Calculated properties

According to DD-PBE0 on HSE06 geometries, the Zn vacancy next to a Mg-for-Zn substitution (VZn–MgZn) in wurtzite ZnO (charge 0, spin 1, about C1 symmetry, nucleus: Zn with 4 O at 1.93 to 2.01 Å, 2.01 Å from the atom with the most spin) has an eQV_zz/h (⁶⁷Zn) of 16.3 MHz and a Voronoi atomic spin population ρ of 0.009 electrons.